Relaxed structures from a DFT study of an ordered alloy with Si on 1 of 8 Ga sites in GaAs (F-43m); neutral Ga7SiAs8 cell of symmetry F-43m, in shear on (111) along [11-2]

They can include metastable forms, forms that only their symmetry keeps from distorting, and reference structures, such as a clean host or a free molecule. Many lattices were held, and may come from another functional.

The crystal with its guest (Ga7SiAs8), relaxed in RPBE with its shear strain held at 21% and its other strains free:
{"group": "Cm", "cell": {"a": 13.638, "b": 8.282, "c": 9.039, "beta": 131.0}, "sites": [["As", "2a", 0.38, 0.5, 0.1255], ["As", "2a", 0.3805, 0.5, 0.6355], ["As", "2a", 0.3827, 0, 0.1327], ["As", "2a", 0.3829, 0, 0.6332], ["As", "4b", 0.1272, 0.2472, 0.6274], ["As", "4b", 0.129, 0.2421, 0.1293], ["Ga", "2a", 0.4905, 0.5, 0.4902], ["Ga", "2a", 0.4959, 0, 0.9957], ["Ga", "2a", 0.4989, 0, 0.4985], ["Ga", "4b", 0.2461, 0.2457, 0.9909], ["Ga", "4b", 0.2465, 0.246, 0.5012], ["Si", "2a", 0.4911, 0.5, 0.9913]]}

The crystal with its guest (Ga7SiAs8), relaxed in RPBE with its shear strain held at 24.5% and its other strains free:
{"group": "Cm", "cell": {"a": 13.56, "b": 8.31, "c": 9.165, "beta": 132.12}, "sites": [["As", "2a", 0.3802, 0.5, 0.1245], ["As", "2a", 0.3809, 0.5, 0.637], ["As", "2a", 0.384, 0, 0.1335], ["As", "2a", 0.3843, 0, 0.6347], ["As", "4b", 0.1276, 0.2474, 0.6277], ["As", "4b", 0.1305, 0.242, 0.1307], ["Ga", "2a", 0.4899, 0.5, 0.4896], ["Ga", "2a", 0.4949, 0, 0.9946], ["Ga", "2a", 0.4973, 0, 0.4969], ["Ga", "4b", 0.245, 0.2454, 0.9897], ["Ga", "4b", 0.2456, 0.2456, 0.5007], ["Si", "2a", 0.4912, 0.5, 0.9915]]}

The crystal with its guest (Ga7SiAs8), relaxed in RPBE with its shear strain held at 28% and its other strains free:
{"group": "Cm", "cell": {"a": 13.488, "b": 8.342, "c": 9.289, "beta": 133.26}, "sites": [["As", "2a", 0.3805, 0.5, 0.1234], ["As", "2a", 0.3812, 0.5, 0.6386], ["As", "2a", 0.3852, 0, 0.1344], ["As", "2a", 0.3858, 0, 0.6367], ["As", "4b", 0.128, 0.2476, 0.628], ["As", "4b", 0.1321, 0.2419, 0.1323], ["Ga", "2a", 0.4894, 0.5, 0.4891], ["Ga", "2a", 0.4943, 0, 0.9942], ["Ga", "2a", 0.4955, 0, 0.495], ["Ga", "4b", 0.2439, 0.2452, 0.9884], ["Ga", "4b", 0.2445, 0.2452, 0.4999], ["Si", "2a", 0.4913, 0.5, 0.9915]]}

The crystal with its guest (Ga7SiAs8), relaxed in RPBE with its shear strain held at 31.5% and its other strains free:
{"group": "Cm", "cell": {"a": 13.432, "b": 8.371, "c": 9.416, "beta": 134.42}, "sites": [["As", "2a", 0.3815, 0.5, 0.1227], ["As", "2a", 0.3818, 0.5, 0.6406], ["As", "2a", 0.3864, 0, 0.1352], ["As", "2a", 0.3871, 0, 0.6384], ["As", "4b", 0.1283, 0.248, 0.6282], ["As", "4b", 0.1339, 0.242, 0.134], ["Ga", "2a", 0.4889, 0.5, 0.4887], ["Ga", "2a", 0.4932, 0, 0.493], ["Ga", "2a", 0.4936, 0, 0.9938], ["Ga", "4b", 0.2427, 0.2453, 0.987], ["Ga", "4b", 0.2432, 0.2451, 0.4988], ["Si", "2a", 0.4913, 0.5, 0.9913]]}

The crystal with its guest (Ga7SiAs8), relaxed in RPBE with its shear strain held at 35% and its other strains free:
{"group": "Cm", "cell": {"a": 13.355, "b": 8.398, "c": 9.362, "beta": 134.4}, "sites": [["As", "2a", 0.2393, 0, 0.3555], ["As", "2a", 0.248, 0.5, 0.3606], ["As", "2a", 0.2519, 0, 0.8645], ["As", "2a", 0.2606, 0.5, 0.8772], ["As", "4b", 0.4999, 0.2578, 0.864], ["As", "4b", 0.5, 0.2487, 0.3715], ["Ga", "2a", 0.0001, 0.5, 0.0076], ["Ga", "2a", 0.0001, 0, 0.5103], ["Ga", "2a", 0.0002, 0.5, 0.5116], ["Ga", "4b", 0.2441, 0.2542, 0.5023], ["Ga", "4b", 0.2558, 0.2457, 0.0143], ["Si", "2a", 0.4999, 0.5, 0.0084]]}

The crystal with its guest (Ga7SiAs8), relaxed in RPBE with its shear strain held at 42% and its other strains free:
{"group": "Cm", "cell": {"a": 13.168, "b": 8.436, "c": 8.907, "beta": 131.96}, "sites": [["As", "2a", 0.2344, 0, 0.3451], ["As", "2a", 0.2459, 0.5, 0.3538], ["As", "2a", 0.2539, 0, 0.8633], ["As", "2a", 0.2644, 0.5, 0.8797], ["As", "4b", 0, 0.2514, 0.3721], ["As", "4b", 0.4992, 0.2585, 0.8573], ["Ga", "2a", 0.0001, 0.5, 0.0075], ["Ga", "2a", 0.001, 0, 0.5185], ["Ga", "2a", 0.0028, 0.5, 0.5197], ["Ga", "4b", 0.2437, 0.2537, 0.5039], ["Ga", "4b", 0.2564, 0.2453, 0.0191], ["Si", "2a", 0.4989, 0.5, 0.0077]]}

The crystal with its guest (Ga7SiAs8), relaxed in RPBE with its shear strain held at 38.5% and its other strains free:
{"group": "Cm", "cell": {"a": 13.259, "b": 8.419, "c": 9.133, "beta": 133.2}, "sites": [["As", "2a", 0.2369, 0, 0.3508], ["As", "2a", 0.247, 0.5, 0.357], ["As", "2a", 0.2528, 0, 0.8642], ["As", "2a", 0.2625, 0.5, 0.8783], ["As", "4b", 0.0001, 0.2513, 0.372], ["As", "4b", 0.4996, 0.258, 0.8609], ["Ga", "2a", 0.0007, 0, 0.5143], ["Ga", "2a", 0.0011, 0.5, 0.515], ["Ga", "2a", 0.4999, 0, 0.0075], ["Ga", "4b", 0.2439, 0.2541, 0.5029], ["Ga", "4b", 0.2562, 0.2457, 0.0167], ["Si", "2a", 0.4995, 0.5, 0.008]]}
